{"formula": "NH₂NH on C₆H₆/Mo(110) at a precoverage of 1.1 C₆H₆/nm²", "case": "cell cross-section 1.75 nm^2", "xc": "r²SCAN+rVV10//rev-vdW-DF2", "remark": "the same calculation in rev-vdW-DF2 missed its lab check on clean surfaces", "ΔE_f [NH₃(g)/H₂(g) reference] [eV]": -0.24}
{"formula": "amorphous 2:3:1 indium-gallium-zinc oxide", "case": "O atom (bonded to 1 In, 1 Ga and 1 Zn; 3.26 Å from the defect) at interstitial H (charge +1; as a hydroxyl; nearest metals Ga at 2.5 Å, In at 2.7 Å, In at 2.9 Å, Zn at 3.1 Å and Ga at 3.1 Å)", "xc": "HSE06 on r²SCAN geometries", "remark": "such values missed their lab check; a learned potential made the glass", "electric quadrupole coupling constant C_Q of the O-17 nucleus [MHz]": 4.68}
{"formula": "3C-SiC (space group F-43m) doped with 1.5×10²¹ cm⁻³ V occupying 3.12% of the Si sites", "case": "periodic impurity array (q = 0), undoped r2SCAN latt. params., site sym. -42m, w/o SOC", "xc": "HSE06 on r²SCAN geometries", "remark": "not checked against measurements; another form is close in energy, and other methods may prefer it", "mean energy of the third-lowest minority-spin V d level in the conduction band (above the valence band edge) [eV]": 4.35, "bottom of the third-lowest minority-spin V d level in the conduction band (above the valence band edge) [eV]": 4.13, "top of the third-lowest minority-spin V d level in the conduction band (above the valence band edge) [eV]": 4.50, "filling of the third-lowest minority-spin V d level in the conduction band [%]": 0.0, "share on V of the third-lowest minority-spin V d level in the conduction band [%]": 55}
{"formula": "rutile SnO₂", "case": "cadmium on the tin site (CdSn), charge -1, spin 1/2, about C2h symmetry, nucleus: Sn with 6 O at 2.06 to 2.07 Å, 4.21 Å from the atom with the most spin, mean of 4 alike", "xc": "hybrid DFT (HSE06)", "∫(ρ↑ − ρ↓) dV over the atom's Voronoi cell [electrons]": 0.000}
{"formula": "(2×1) Ge(100) with one hydrogen atom chemisorbed on each atom of the surface dimers", "case": "etch step (*Ge)GeF3 + HF(g) + NH3(g) → *GeH + GeF4(g) + NH3(g) (HF breaking the last Ge-Ge back bond, with NH3 as the proton's relay; once the site has reacted with 2 HF), supercell cross-section 1.28 nm²", "xc": "r²SCAN+rVV10", "remark": "this method missed its lab check on barriers; a higher saddle may lie on the way; the saddle covers only part of the step", "E_act (adsorbed reactants → TS) [eV]": 1.59, "energy of the transition state with respect to the infinitely separated reactants [eV]": 0.33, "overall reaction barrier, taken as the greatest climb from any state to a later one on the energy profile including desorption [eV]": 1.73}
{"formula": "amorphous InGaZnO4 of low density (5.53 g/cm³)", "case": "Ga atom (bonded to 4 O; 3.83 Å from the defect) at an O vacancy holding one H (charge -1; as H on metal; the missing O was bonded to 1 Ga and 2 Zn; nearest metals Zn at 1.2 Å, Zn at 1.8 Å, Ga at 1.9 Å, Zn at 3.3 Å and Ga at 3.8 Å)", "xc": "LAK on r²SCAN geometries", "remark": "such values missed their lab check; a learned potential made the glass; it may ionize in a larger cell; metals trap two of the electrons, and in HSE06 such forms are almost never as stable as charge +1", "⁷¹Ga quadrupolar coupling constant C_Q [MHz]": -10.4}
{"formula": "magnesium interstitial in amorphous ZrO₂", "case": "charge state +2, averaged over the lowest-energy site in each cell", "xc": "DFT (r2SCAN)", "remark": "this method missed its lab check; a learned potential made the glass", "first-neighbour distance of the Mg atom [Å]": 1.99}
{"formula": "W", "sg": "No. 229", "case": "ordered alloy with Pt substituting for 1 of 16 W atoms, charge-neutral W₁₅Pt cell with Pm-3m symmetry, uniaxial tensile loading along [100], all other stress components relaxed to zero", "xc": "RPBE", "remark": "not checked against measurements; earlier instabilities weren't tested", "theoretical tensile strength, taken at the first true-stress peak [GPa]": 19.1, "critical engineering strain ε_c at peak tensile stress [%]": 12.5, "Δσ_ideal/σ_ideal(pure host) [%]": -30.2}
{"formula": "missing oxygen atom near the interface of o-HfO₂(100) on a-SiO₂", "case": "0.3 Å into the orthorhombic HfO2 from interface 1, total charge 0, reaction: the O vacancy + H2 → 2 H on its cations", "xc": "hybrid DFT (HSE06)", "remark": "one path at one site in one model; the bonds that change differ from those named; not checked against measurements", "forward activation energy [eV]": 1.43, "reverse barrier [eV]": 1.91, "E_FS − E_IS [eV]": -0.48}
{"formula": "the reaction Ir(cyclo[CCHCHCHCH])* → Ir* + cyclo[CCHCHCHCH]* on Ir(111)", "xc": "harmonic transition-state theory on rev-vdW-DF2", "remark": "this method missed its lab check on barriers; an adsorbate's ring lies on the surface, and has nearly left its metal", "log10(k_f/s⁻¹) at 200 °C": 2.7, "log10(k_f/s⁻¹) at 300 °C": 4.5, "log10(k_f/s⁻¹) at 400 °C": 5.8}
{"formula": "amorphous 3:2:1 indium-gallium-zinc oxide", "case": "O atom (bonded to 1 In and 2 Ga; 2.65 Å from the defect) at an O vacancy (charge 0; the missing O was bonded to 1 In, 1 Ga and 2 Zn; nearest metals In at 1.7 Å, Zn at 1.9 Å, Zn at 2.2 Å, Ga at 2.6 Å and In at 3.6 Å)", "xc": "DFT (r2SCAN)", "remark": "such values missed their lab check; a learned potential made the glass; includes a lasting rearrangement of the glass; the sign means little, as η is near 1", "electric quadrupole coupling constant C_Q of the O-17 nucleus [MHz]": -4.78, "EFG asymmetry parameter η": 0.98}
{"formula": "clean Si(001)-2x1, Sb top layer", "case": "neutral S atom on Si's site, periodic surface cell, 2.36 nm²", "xc": "r²SCAN+rVV10", "remark": "this method missed its lab check; may include the trapping of the dopant's carrier; the dopant has lost some of that site's bonds", "layer-9-to-layer-2 segregation energy, negative values favour segregation [eV]": -0.78, "ΔE(9→4) between dimer rows, negative when favorable [eV]": 0.05}
{"formula": "amorphous In-Ga-Zn oxide (In:Ga:Zn = 1:2:1)", "case": "In atom (neighbours O at 2.13, 2.15, 2.16, 2.19, 2.20 and 2.26 Å; nearest metal Zn at 2.90 Å; 5.13 Å from the defect) at an O vacancy with one H 3.8 Å away (charge 0; as H on metal; the missing O was bonded to 1 In and 2 Ga; the metals nearest to the vacant site are In at 1.5 Å, Ga at 1.8 Å, Zn at 2.3 Å, Ga at 2.8 Å and Zn at 3.7 Å)", "xc": "DFT (r2SCAN)", "remark": "a learned potential made the glass; this form is never the stable one in HSE06", "s contribution to the local spin moment in the PAW sphere [electrons]": 0.001, "on-site p spin magnetisation within the PAW radius [electrons]": 0.001, "on-site d spin population (PAW sphere) [electrons]": 0.001}
{"formula": "Al(CH₃)₂(ads) → Al(CH₃)(ads) + CH₃(ads) on RhAl(110) (Al/Rh termination, Al precoverage 9.9 nm⁻²)", "case": "cell cross-section 1.01 nm^2", "xc": "rev-vdW-DF2", "remark": "this method missed its lab check on clean surfaces' barriers; the saddle is mainly another motion than the bond's breaking", "intrinsic activation energy of the surface step, from the adsorbed reactant [eV]": 0.01, "reverse reaction barrier with respect to separately adsorbed products [eV]": 1.01, "change in transition-state energy from the clean surface, with both energies relative to the gas [eV]": 0.14}
{"formula": "wurtzite ZnO", "sg": "No. 186", "case": "palladium on the zinc site (PdZn), charge -1, spin 1/2, about Cs symmetry, nucleus: Zn with 4 O at 1.97 to 1.98 Å, 5.05 Å from the atom with the most spin", "xc": "hybrid DFT (HSE06)", "remark": "the isotropic part lacks core polarization", "⁶⁷Zn A-tensor principal value closest to zero [MHz]": 2.74, "zinc-67 hyperfine interaction along the principal axis of intermediate coupling strength [MHz]": 2.79, "largest-magnitude principal value of the ⁶⁷Zn hyperfine tensor [MHz]": 3.57}
{"formula": "F⁻ attack on the germanium model cluster GeH₂(GeH₃)-GeH₃ with Ge–Ge bond rupture in aqueous solution", "case": "explicit solvation by 6 extra waters, 1 molar etchant, direct channel, not via an adduct", "xc": "r²SCAN-D4/SMD//B3LYP-D4", "remark": "this method missed its lab check; ωB97M-V's barriers for Ge and SiGe are far above those from measured etch rates", "ΔG‡ at 25 °C (maximum rise in G from the reactants or any prior minimum) [kJ/mol]": 141.9, "decadic logarithm of the Eyring–Polanyi rate per bond in s⁻¹ at 25 °C with etchant at 1 mol dm⁻³": -12.1}
{"formula": "monoclinic HfO₂", "case": "fluorine on the oxygen site paired with lanthanum on the hafnium site (FO–LaHf), charge +1, spin 1/2, on the O site with 3 Hf at a mean 2.08 Å, about C1 symmetry, nucleus: F with 2 Hf at 2.08 to 2.23 Å and 1 La at 2.32 Å, part of the defect, 3.11 Å from the atom with the most spin", "xc": "hybrid DFT (HSE06)", "remark": "in a test radical the isotropic part was over 25% off the all-electron value", "smallest-magnitude principal value of the ¹⁹F hyperfine tensor [MHz]": -0.81, "principal value of A(¹⁹F) with the second-largest magnitude [MHz]": -1.96, "¹⁹F principal hyperfine coupling constant (largest in magnitude) [MHz]": 2.58, "core spin-polarization component of the ¹⁹F isotropic HFCC [MHz]": 0.02}
{"formula": "CH₃CH₂I* → CH₃CHI* + H* on Ru(0001) at a DMPD precoverage of 1.3 nm⁻²", "case": "1.59 nm² cell, dmpd: 2,4-dimethylpentadienyl", "xc": "rev-vdW-DF2", "remark": "not checked against measurements", "surface reaction energy ΔE, each adsorbate in its own cell [eV]": 0.00}
{"formula": "the reaction Al(dmap)(CH3)* → Al(CH3)* + dmap* on Al-terminated Ni2Al3(10-11)", "case": "dmap: 1-dimethylamino-2-propoxide", "xc": "optB88-vdW//rev-vdW-DF2", "remark": "this method puts whole depositions too far uphill", "surface reaction energy ΔE, each adsorbate in its own cell [eV]": -0.17}
{"formula": "TiC", "sg": "No. 225", "case": "Li impurity, rich limits from the elemental reference phases or the onset of spontaneous vacancy formation, neglecting secondary compound phases", "xc": "RPBE on r²SCAN geometries", "remark": "the same calculation in r2SCAN missed its lab check; this route is in doubt", "equilibrium activation energy for diffusion by the Ti vacancy mechanism, relative to its most stable site (Ti-rich limit) [eV]": 7.68, "equilibrium activation energy Q for diffusion via Ti vacancies in the C-rich limit, measured from its lowest-energy site [eV]": 6.89}
{"formula": "low quartz (SiO₂)", "case": "phosphorus on the silicon site paired with a vacancy on the silicon sublattice (PSi–VSi), total magnetic moment 0 μB for q = -1 and 1 μB for q = -2", "xc": "hybrid DFT (HSE06)", "remark": "a lower electronic state was found; one charge is never the lowest (negative U); one vibration describes it poorly; such values missed their lab check", "S_HR in charge state -1, from the geometry of charge state -2": 88, "effective phonon energy ħΩ in charge state -1, along the -1/-2 configuration coordinate [meV]": 36, "effective phonon energy ħΩ in charge state -2, along the -1/-2 configuration coordinate [meV]": 19, "FWHM at 0 K of the luminescence from hole capture by a centre of charge -2 [eV]": 0.54}
{"formula": "bare Ag(111)", "case": "ordered monolayer of the phosphonic acid C11H26NO3P (R-PO(OH)2 → RPO3H* + ½ H2, R = 11-aminoundecyl)", "xc": "rev-vdW-DF2", "remark": "this kind of calculation missed its lab check", "optimal packing density among 3.47, 3.97 and 4.63 (lowest energy per molecule) [molecules/nm²]": 3.97}
{"formula": "zinc-blende ZnS", "sg": "No. 216", "case": "arsenic interstitial (Asᵢ), best-case growth conditions for incorporation, μ_As = 0 eV with the elemental standard state as zero", "xc": "r²SCAN with HSE06 band edges + a polaron self-interaction correction", "remark": "a lower state may be missing; not checked against measurements", "formation energy (charge 0, Fermi level at VBM) [eV]": 4.26, "ΔH_f (E_F = E_VBM + E_g/2) [eV]": 4.26}
{"formula": "HfZrO4", "sg": "Pc", "case": "Ag on Hf's site, polar orthorhombic phase, Hf and Zr in alternate (001) planes, charge +1, spin 1, about C1 symmetry, nucleus: Zr with 7 O at 2.02 to 2.26 Å, 4.37 Å from the atom with the most spin", "xc": "DD-PBE0 on HSE06 geometries", "remark": "a lower, rearranged state exists", "∫(ρ↑ − ρ↓) dV over the atom's Voronoi cell [electrons]": -0.013}